Crystal	Symmetry	Method	Absolute value of eQV_zz/h at the iridium nucleus [MHz]	Highest zero-field quadrupole resonance frequency of the Ir nuclei [MHz]
Ca2IrCdN	#123	DFT (r2SCAN)	806	403